HSE06 run on wz-Al₀.₆₇Sc₀.₃₃N alloyed with As at an anion fraction of 4.17%, stress-free, one quasi-random Al32Sc16N46As2 cell, single domain (remark: not checked against measurements) finished: elastic stiffness coefficient c11 (Voigt notation) = 300 GPa, elastic stiffness coefficient c12 (Voigt notation) = 144 GPa, elastic stiffness coefficient c13 (Voigt notation) = 117 GPa, elastic stiffness coefficient c33 (Voigt notation) = 239 GPa, elastic stiffness coefficient c44 (Voigt notation) = 93 GPa
PBEsol run on polar Pca2₁ HfO₂ with anion-site N at 6.25% and charge-compensating O vacancies at 3.12% of the O sites, stress-free, Hf32O58N4 cell, single domain, axis 1 the long one and 3 along the polarization as counted from fluorite (remark: not checked against measurements) finished: elastic stiffness coefficient c11 (Voigt notation) = 365 GPa, elastic stiffness coefficient c22 (Voigt notation) = 415 GPa, elastic stiffness coefficient c33 (Voigt notation) = 412 GPa, elastic stiffness coefficient c23 (Voigt notation) = 140 GPa, elastic stiffness coefficient c13 (Voigt notation) = 115 GPa, elastic stiffness coefficient c12 (Voigt notation) = 146 GPa
LDA run on Ce-doped polar orthorhombic Hf₀.₅Zr₀.₅O₂ (Pca2₁) with Ce on 6.25% of cation sites, (111) film at -1% biaxial strain, one quasi-random Hf15Zr15Ce2O64 cell, single domain, axis 1 the long one and 3 along the polarization as counted from fluorite (remark: not checked against measurements) finished: elastic stiffness coefficient c11 (Voigt notation) = 421 GPa, elastic stiffness coefficient c22 (Voigt notation) = 408 GPa, elastic stiffness coefficient c33 (Voigt notation) = 385 GPa, elastic stiffness coefficient c23 (Voigt notation) = 145 GPa, elastic stiffness coefficient c13 (Voigt notation) = 144 GPa, elastic stiffness coefficient c12 (Voigt notation) = 181 GPa
r2SCAN run on wz-ZnO alloyed with Se at an anion fraction of 4.17%, stress-free, Zn48O46Se2 cell, single domain (remark: not checked against measurements) finished: elastic stiffness coefficient c11 (Voigt notation) = 201 GPa, elastic stiffness coefficient c12 (Voigt notation) = 121 GPa, elastic stiffness coefficient c13 (Voigt notation) = 107 GPa, elastic stiffness coefficient c33 (Voigt notation) = 218 GPa, elastic stiffness coefficient c44 (Voigt notation) = 37 GPa